Computed values

1. Ta3W2Ru (space group P4/mmm): HSE06 mean density of states in a window of roughly ±0.2 eV centred on E_F 0.368 states/eV per atom
2. 1T-ZrTe₂: BEEF-vdW mean density of states in a window of roughly ±0.2 eV centred on E_F 0.302 states/eV per atom, ⟨v_F⟩ 4.166 10⁵ m/s
3. monoclinic Nb₆Cr (space group C2/m, no. 12), +1% uniaxial strain parallel to [100]: r2SCAN mean density of states in a window of roughly ±0.2 eV centred on E_F 1.231 states/eV per atom, strain energy per atom 0.303 meV per atom, stress along the uniaxial loading direction (positive for tension) 0.430 GPa
4. Ba3Mg2Zn (space group P4/mmm): AM05 mean density of states in a window of roughly ±0.2 eV centred on E_F 0.756 states/eV per atom